Simulation summary

crystal, space group, theory, shear modulus [GPa], Young's modulus [GPa]
rhombohedral RbTbSe2, R-3m, r²SCAN+rVV10, 26, 65
1T-PtSe2, P-3m1, r²SCAN+rVV10, 30, 75